Simulation summary

ZrSSe in P3̄m1, #164, sheet, 2-layer slab; PBE+D3(BJ); conduction band minimum below the vacuum level: 5.21 eV
zinc-blende aluminum phosphide; PBE; average volume per atom: 20.9 A^3/atom
(112̄0) FeCo surface in P6̄m2, #187, 8.6 Å thick film; LDA (remark: doubtful); density of states N(E) averaged over approximately EF ± 0.2 eV: 2.496 states/eV per atom
Ti2InC in P63/mmc, (11-20) surface, 6.2 Å film; PBE; surface energy σ: 2.14 J m⁻²
NiLaSi in I4₁md, #109; PET-OMat-S (machine-learned potential); average volume per atom: 20.4 A^3/atom
Hf3ZrO8 in P-42m, neutral O vacancy (10-fold site), 24-atom cell; PBEsol; mean outward NN displacement Δr around the defect: -0.042 Å; largest host-atom relaxation distance: 0.103 Å
(010) AlB₂N₃ surface in Cm, #8, 4.0 Å thick film; LDA; conduction band minimum below the vacuum level: 4.45 eV
AlIn3O6 in R3; r²SCAN; conduction-band effective mass: 0.25 m0
TaSiC₂ in R3m, #160; PBE; density of states N(E) averaged over approximately EF ± 0.2 eV: 0.379 states/eV per atom; mean Fermi speed: 3.760 10⁵ m/s
(112̄0) 2H-silicon carbide surface, H-terminated 4.6 Å slab; PET-OMAD-S (machine-learned potential); surface energy γ relative to the bulk crystal and gas-phase H₂: -0.026 J m⁻²
(101̄1) α-alumina surface, 4.0 Å thick film; PBE; conduction band minimum below the vacuum level: 3.63 eV [experiment: Al2O3 (phase not stated): electron affinity 1.35 eV]
Nb₂S₃Se in P3m1, #156, S_{Se}× defect (site 1 of 2), 36-atom host supercell; PBE+D3(BJ) (remark: doubtful); density of states N(E) averaged over approximately EF ± 0.4 eV: 0.686 states/eV per atom